- lone S ad-atom directly on GaN(10-10), with no layer in between: transition-state theory on rev-vdW-DF2 with r2SCAN+rVV10's prefactor (remark: the same calculation in r2SCAN+rVV10 missed its lab check on barriers; the program warned about an electronic state; assumes that the spin changes freely along the path) Γ_hop per path in the second easiest direction at 25 °C 2.2e-15 s⁻¹, Γ_hop per path in the second easiest direction at 100 °C 9.5e-10 s⁻¹, Γ_hop per path in the second easiest direction at 250 °C 0.0025 s⁻¹, Γ_hop per path in the second easiest direction at 400 °C 9.3 s⁻¹
- lone P adatom on the bare (010) face of NiSi (space group No. 62 in the Pnma setting, b shortest): transition-state theory on RPBE with r2SCAN+rVV10's prefactor (remark: the same calculation in r2SCAN+rVV10 missed its lab check on barriers; probably depends on the cell's size; the thin slab distorts; the surface is metastable, as it has a lower form) Γ_hop per path in the second easiest direction at 25 °C 7.1e-06 s⁻¹, Γ_hop per path in the second easiest direction at 100 °C 0.030 s⁻¹, Γ_hop per path in the second easiest direction at 250 °C 400 s⁻¹, Γ_hop per path in the second easiest direction at 400 °C 79000 s⁻¹
- a single S adatom on Rh(110): transition-state theory on RPBE with PBEsol's prefactor (remark: the same calculation in r2SCAN+rVV10 missed its lab check on barriers) Γ_hop per path in the second easiest direction at 25 °C 4600 s⁻¹, Γ_hop per path in the second easiest direction at 100 °C 240000 s⁻¹, Γ_hop per path in the second easiest direction at 250 °C 2.1e+07 s⁻¹, Γ_hop per path in the second easiest direction at 400 °C 2.6e+08 s⁻¹
- lone Si ad-atom directly on InP(110), with no layer in between: transition-state theory on rev-vdW-DF2 with r2SCAN+rVV10's prefactor (remark: the same calculation in r2SCAN+rVV10 missed its lab check on barriers; a lower route may have been missed; the adatom is metastable, as it's lower once it enters or rearranges the surface) Γ_hop per path in the second easiest direction at 25 °C 220 s⁻¹, Γ_hop per path in the second easiest direction at 100 °C 29000 s⁻¹, Γ_hop per path in the second easiest direction at 250 °C 7.7e+06 s⁻¹, Γ_hop per path in the second easiest direction at 400 °C 1.7e+08 s⁻¹